Calculated properties

With HISS + transition-state theory with r2SCAN prefactors, we obtain for missing oxygen atom in amorphous In-Hf oxide with an In-to-Hf atomic ratio of 5:1 (avg. over sites) (remark: a learned potential made the glass; not checked against measurements; leaves out hops that are too fast for the theory, which lowers the mean) a log10 of the vacancy hop rate (s⁻¹), lowest-barrier hop, charge state +2, 100 °C of 4.1, a log10 of the vacancy hop rate (s⁻¹), lowest-barrier hop, charge state +2, 250 °C of 6.6 and a log10 of the vacancy hop rate (s⁻¹), lowest-barrier hop, charge state +2, 400 °C of 7.7.

With rev-vdW-DF2, we obtain for the band of the rock of CH3 bonded to Si (mixed with the antisymmetric Si-C stretch of CH3 bonded to Si; the 2nd highest in wavenumber of 3 such; 2 modes per cell) at the reacting site after the step Si-H* + SiMe3(NMe2) → Si-SiMe3* + HNMe2 on (0001) face of 4H-SiC with each surface silicon capped by a single hydrogen atom (1.0 nm² supercell) (remark: not checked against measurements; the product may have lower forms) an out-of-plane IR intensity per cell of 0.0 km/mol.